1. CdMg3Zn2Te6 in Cm: WC (remark: doubtful: it includes the strain energy of another functional's geometry) energy of mixing ΔE_mix (reference states: CdZn₅Te₆ and CdMg₅Te₆, both in space group Cm) 16.05 meV per atom
2. HfTa2C2 in Immm: r²SCAN+D3(BJ)+SOC formation energy from the elements -0.82 eV per atom
3. Ru₂ScBa₃O₉ in P3̄m1, #164, calcium-for-barium substitution (site 1 of 2), substitution level 1/6: PBEsol DOS within ~0.4 eV of EF 0.511 states/eV per atom, total magnetic moment per cell 0.001 μB, highest spin magnetic moment among all atomic sites 1.009 μB
4. CuPt₂ in P1̄, #2, neutral platinum vacancy defect (site 2 of 4), Pt-rich case, periodic cell with 36 atoms: HSE06 (remark: doubtful: it includes the strain energy of another functional's geometry) formation energy E_f 1.43 eV